Simulation summary

FeAu2Zn in Fm-3m
functional: MACE-MPA-0 (machine-learned potential)
cell volume per atom: 16 Å3/atom